Computed values

Compound, Symmetry, Functional, net magnetization [T], Spin polarization at the Fermi level [%]
Pd2Pt3, I4/mmm, r²SCAN, 0.25, -29